DFT results

crystal & space group & method & remark & alloy formation enthalpy from the Cm parent compounds ScGa3Al3N7 and ScIn3Al3N7 [meV per atom] \\
\hline
ScIn2GaAl3N7 & Cm & MS0 & doubtful: it includes the strain energy of another functional's geometry & 4.216 \\